the aqueous oxidation of the Si-H bond of Si-H on the dimer of a nine-atom cage cut from Si(100) and capped with H (a cluster model of silicon) by H2SO5 (3 further explicit waters, etchant at 1 mol/L, its parts already together, one-step oxidation) was studied in ωB97M-V/SMD//B3LYP-D4 (remark: this method missed its lab check; probably too high, as this functional overestimates saddles with a long O-O bond), where its electronic energy of the transition state relative to the separated reactants (Si-O forms, H-O forms, Si-H breaks, O-O breaks and H transfer) equals 97.6 kJ/mol.

Diffusion of the Ti_Sc-v_Sc complex in cubic Sc2O3 (path: the lowest for long-range travel, charge -2) was studied in DFT-r2SCAN (remark: not checked against measurements), where its E_m equals 2.90 eV.

The band of the Ge-H stretch of GeH3 bonded to Ge (one mode per cell) at the reacting site after the step Ge2H6(g) → GeH3* + GeH3* (at two bonded surface atoms (bare Si and bare Ge)) on (110)-oriented silicon with hydrogen surface termination outside the reaction site (simulation cell of 1.3 nm²) was studied in rev-vdW-DF2 (remark: not checked against measurements; the product may have lower forms), where its infrared band strength per cell for out-of-plane polarisation equals 0.3 km/mol.

Within DFT-r2SCAN, a Zn atom (bonded to 4 O and 1 H; to 3 O without the defect; 1.78 Å from the defect) at an O vacancy with one H 2.1 Å away (charge -1; as H on metal; the missing O was bonded to 2 Ga and 1 Zn; the metals nearest to the vacant site are Ga at 1.4 Å, Ga at 1.4 Å, Zn at 2.1 Å, In at 3.1 Å and Zn at 3.1 Å) in amorphous In-Ga-Zn oxide (In:Ga:Zn = 1:1:2) (remark: such values missed their lab check; a learned potential made the glass; metals trap two of the electrons, and in HSE06 such forms are almost never as stable as charge +1; the sign means little, as η is near 1) is found to have a ⁶⁷Zn quadrupolar coupling constant C_Q of -22.9 MHz and an EFG asymmetry parameter η of 0.93.

CO2 on Al-terminated Ni2Al3(10-11) was studied in r2SCAN+rVV10//rev-vdW-DF2 (remark: the same calculation in rev-vdW-DF2 missed its lab check), where its chemisorption or physisorption energy (negative if bound) equals -2.06 eV and its formation energy referenced to gas-phase H2O, CH4 and H2 equals 0.27 eV.

an AP-stacked CdI2-type ZnBr2 bilayer in the AbC AcB registry (stacking order: bottom → top, anions: uppercase) was studied in r2SCAN+rVV10 (remark: not checked against measurements), where its electrostatic potential difference (vacuum above minus vacuum below) equals 0.8 mV, its average electrostatic potential at the top-layer atoms relative to the bottom-layer atoms equals 1.9 mV and its bottom-to-top interlayer electron transfer Δn equals -0.09 ×10¹² cm⁻².

An O atom (bonded to 3 In; 3.06 Å from the defect) at an O vacancy (charge 0; the missing O was bonded to 4 In; nearest metals In at 1.9 Å, In at 2.1 Å, In at 2.3 Å, In at 2.8 Å and In at 3.9 Å) in non-crystalline In2O3 was studied in DFT-r2SCAN (remark: not checked against measurements; a learned potential made the glass; the structure isn't a minimum in HSE06; it may ionize in a larger cell; with the core hole its sign may differ), where its initial-state O 1s core-level binding energy shift relative to the O average in the defect-free film equals -0.61 eV and its O 1s binding energy shift in the initial-state approximation, relative to the same atom without the defect equals 0.02 eV.

the oxidative addition reaction IrH(CO)3 + CH3CH2I → IrH(C2H5)I(CO)3 in the gas phase was studied in ωB97M-V//ωB97X-D3(BJ), where its transmission coefficient κ (Eckart tunneling, highest TS, 100 °C) equals 1.2, its transmission coefficient κ (Eckart tunneling, highest TS, 200 °C) equals 1.1, its transmission coefficient κ (Eckart tunneling, highest TS, 300 °C) equals 1.1 and its transmission coefficient κ (Eckart tunneling, highest TS, 400 °C) equals 1.1.

A C atom (in CH3In; bonded to 3 H and In) of reacted InMe3 (split into CH3In (on Ta) and 2 × CH3 (on Ta)) on bare Ta(110) (coverage 0.81 per nm²) was studied in r2SCAN ΔSCF on r2SCAN+rVV10 geometries (remark: its lab check passed, but had no case like this; other products may be lower; a charge-transfer final state, so the main line may lie higher), where its C 1s BE (vs. E_F, one-point calibration to experiment) equals 283.60 eV.

Within HSE06 on r2SCAN geometries, a Ga atom (bonded to 4 O; 3.88 Å from the defect) at interstitial H (charge -1; as a hydroxyl; nearest metals Ga at 2.4 Å, Zn at 2.6 Å, Zn at 2.7 Å, Zn at 3.1 Å and Ga at 3.2 Å) in amorphous gallium-zinc oxide (2:1 Ga:Zn) (remark: such values missed their lab check; a learned potential made the glass; metals trap two of the electrons) is found to have a nuclear quadrupole coupling constant C_Q of ⁷¹Ga of -7.6 MHz.

An O atom (bonded to 3 In and 1 Zn; 3.69 Å from the defect) at two interstitial H from a split H2 (charge 0; as one H on metal and a hydroxyl; the metals nearest to either H are Zn at 1.7 Å, Zn at 1.8 Å, In at 2.7 Å, Zn at 2.7 Å and Zn at 2.7 Å) in amorphous multicomponent oxide with In, Ga and Zn cations in a mole ratio of 5:1:6 was studied in DFT-r2SCAN (remark: such values missed their lab check; a learned potential made the glass), where its ¹⁷O QCC (C_Q) equals 3.10 MHz and its EFG asymmetry parameter η equals 0.72.

An isolated 0.46 nm thick (111) slab of Al (space group Fm-3m) (2-monolayer film, J ∥ [10-1], 300 K) was studied in DFT-r2SCAN (remark: not checked against measurements), where its width-normalized ballistic conductance at ΔE_F = +0.2 eV equals 8.49 G₀/nm.

A Hf_Al center in intermetallic RuAl (space group Pm-3m) was studied in optB86b-vdW on r2SCAN geometries (remark: not checked against measurements), where its solution energy of Hf relative to bulk Hf and bulk Al equals -0.32 eV.

Within r2SCAN+rVV10, anatase TiO2 with 1 Bi for Ti and 1 F for O in 16 formula units (lowest arrangement found, stress-free, space group P1, the ideal anatase cell's axes a ≤ b) (remark: this method missed its lab check; functionals give different space groups; the cell is polar, so this may be a frozen ferroelectric's response) is found to have a frequency of the soft mode polarized along a of 250 cm-1, a frequency of the b-polarised soft phonon of 236 cm-1, an ω_soft (E ∥ c) of 320 cm-1, a fractional soft-mode contribution to ε_ion along a of 0.50, a soft-mode fraction of the ionic dielectric constant along b of 0.36 and a fraction of the c-axis ionic permittivity due to the soft mode of 0.15.

The reaction SbH* → Sb* + H* (decomposition of an adsorbed fragment; the group's H moves to a surface Ge atom that is two bonds from its site) bridging the two atoms of one dimer (Ge and Ge) on (001)-(2×1) surface of Ge, clean away from the reaction site (surface supercell of 2.56 nm²) was studied in r2SCAN+rVV10 (remark: this method missed its lab check on barriers), where its ΔE‡ equals 0.75 eV and its energy barrier of the reverse step equals 0.68 eV.

an anatase TiO2 supercell of 8 formula units with 1 La and 1 P substituting for Ti (stress-free P1 structure, lowest-energy arrangement identified, parent anatase axes, a ≤ b) was studied in DFT (LDA) (remark: the same calculation in r2SCAN+rVV10 missed its lab check; the anatase cell is probably only metastable; the anatase cell is partly reconstructed), where its frequency of the soft mode polarized along a equals 74 cm-1.